DFT results

Q: What does r2SCAN shifted to the HSE06 gap give for Li2TlInS4 in I-4, No. 82?
A: The theoretical onset above band gap is 0.03 eV, the onset of direct absorption at 10 per μm is 3.15 eV, the direct absorption at 589 nm is 0.00 per μm and the efficiency of an ideal solar cell 0.5 μm thick by direct absorption is 10.5 %.

Q: What does r2SCAN+rVV10 shifted to the HSE06 gap give for AgP15 in P-1, No. 2?
A: The theoretical onset above band gap is 0.32 eV, the onset of direct absorption at 10 per μm is 2.36 eV, the direct absorption at 589 nm is 7.9 per μm and the efficiency of an ideal solar cell 0.5 μm thick by direct absorption is 19.5 %.

Task: estimate the r2SCAN+rVV10 shifted to the HSE06 gap result for SrYScTe4 in P2/m.
Answer: theoretical onset above band gap 0.98 eV, onset of direct absorption at 10 per μm 2.27 eV, direct absorption at 589 nm 4.0 per μm and efficiency of an ideal solar cell 0.5 μm thick by direct absorption 12.0 %

Q: What does r2SCAN+rVV10 shifted to the HSE06 gap give for Rb2PbPuS4 in P2/m?
A: The theoretical onset above band gap is 0.35 eV, the onset of direct absorption at 10 per μm is 1.82 eV, the direct absorption at 589 nm is 4.6 per μm and the efficiency of an ideal solar cell 0.5 μm thick by direct absorption is 22.6 %.

Task: estimate the r2SCAN+rVV10 shifted to the HSE06 gap result for Cs2Ge2Se5 in C2/c, No. 15.
Answer: theoretical onset above band gap 0.19 eV, onset of direct absorption at 10 per μm 3.11 eV, direct absorption at 589 nm 0.00 per μm and efficiency of an ideal solar cell 0.5 μm thick by direct absorption 5.6 %

Task: estimate the r2SCAN shifted to the HSE06 gap result for La6Ge2RuS14 in P3, No. 143.
Answer: theoretical onset above band gap 0.04 eV, onset of direct absorption at 10 per μm 3.42 eV, direct absorption at 589 nm 0.00 per μm and efficiency of an ideal solar cell 0.5 μm thick by direct absorption 14.9 %

Q: What does r2SCAN+rVV10 shifted to the HSE06 gap give for W2MoTe4Se2 in P-6m2, No. 187?
A: The theoretical onset above band gap is 0.91 eV, the onset of direct absorption at 10 per μm is 1.68 eV, the direct absorption at 589 nm is 21 per μm and the efficiency of an ideal solar cell 0.5 μm thick by direct absorption is 6.3 %.

Task: estimate the r2SCAN+rVV10 shifted to the HSE06 gap result for YBi2S4Cl in C2/m, No. 12.
Answer: theoretical onset above band gap 0.49 eV, onset of direct absorption at 10 per μm 3.39 eV, direct absorption at 589 nm 0.00 per μm and efficiency of an ideal solar cell 0.5 μm thick by direct absorption 4.9 %